[HISS] tetragonal Se4V5 [I4/m], Si_V defect (12-fold site), 1 in 15: D(E) averaged from about 0.4 eV below to about 0.4 eV above EF = 0.254 states/eV per atom
[r²SCAN] Y3ZnGa3Ge2 [P31m], neutral Ge vacancy, 27-atom cell, from the pure elements: defect formation enthalpy ΔHf = 1.56 eV
[SevenNet-l3i5 (machine-learned potential)] orthorhombic O8SiTi2Zr [Cmmm]: ΔHf = -2.92 eV per atom
[PET-OMat-S (machine-learned potential)] orthorhombic Al2Se2SrTe2 [Cccm], neutral Se_Te defect, 28-atom cell, from the pure elements: defect formation enthalpy ΔHf = -0.72 eV
[r²SCAN] MgCd2S3 [Cm], neutral S vacancy (site 3 of 6), 36-atom cell: mean radial shift ⟨Δr⟩ of the defect's first neighbours (negative if inward) = -0.278 Å, maximum host-atom displacement Δr_max = 0.624 Å
[OFR2] tetragonal Ag6Al2La [P4/mmm], neutral V_La defect, 36-atom cell, from the pure elements (remark: doubtful: it includes the strain energy of another functional's geometry): defect formation enthalpy ΔHf = 4.18 eV
[MACE-MPA-0 (machine-learned potential)] orthorhombic Cr2Fe6V [Immm]: ΔHf = 0.02 eV per atom
[HSE06] orthorhombic Al7CuNiPt3 [Amm2], neutral V_Al defect (site 4 of 5), 24-atom cell: D(E) averaged from about 0.4 eV below to about 0.4 eV above EF = 0.331 states/eV per atom
[optB88-vdW] tetragonal Ir4Mg8Sr [I4/mmm], neutral B_i defect, 52-atom cell (remark: doubtful: the cells may differ in a second way, such as a distortion that only some of them made, so their differences needn't come from the stated change): D(E) averaged from about 0.4 eV below to about 0.4 eV above EF = 0.574 states/eV per atom
[HSE06] ZrTiB [Cm]: average volume per atom = 15.0 Å3/atom
[r²SCAN] MoWSi3C5 [Cm]: ΔHf = 0.27 eV per atom
[HSE06] trirutile O6Ta2Zn: calculated Eg = 4.43 eV [observed: O6Ta2Zn (Pbcn): band gap 4.36 eV]
[r²SCAN] rhombohedral Ca4O6Pd [R-3c], Mg_Ca defect (6-fold site), 1 in 16: lattice parameter a = 9.263 Å, lattice parameter c = 11.08 Å, average of the 6 shortest interatomic distances from the doping site = 2.160 Å, ΔV_atom/V_atom = -1.302 %
[r²SCAN] Ta3NbC [P-1]: D(E) averaged from about 0.4 eV below to about 0.4 eV above EF = 0.639 states/eV per atom
[vdW-DF2] monoclinic HfSe4Te [P2/m], 2D sheet, 3 layers: CBM effective mass = 0.16 m_0
[GGA-PBEsol] monoclinic ordered PbTe0.25Se0.75 [C2/m]: average bond length from Te to its 6 closest atoms = 3.173 Å, average bond length from Se to its 6 closest atoms = 3.094 Å